Simulation summary

1. Ir in place of one Si atom 5.0 Å below the Ni/Si-terminated NiSi(010) surface, axes b < a < c: rev-vdW-DF2 height of Ir above the clean surface's top atoms -4.82 Å, displacement of Ir from the lattice site 0.35 Å, distance from Ir to the nearest Si 2.43 Å, distance from Ir to the nearest Ni 2.44 Å, Bader charge of Ir -0.69 e, largest displacement of a host atom 0.48 Å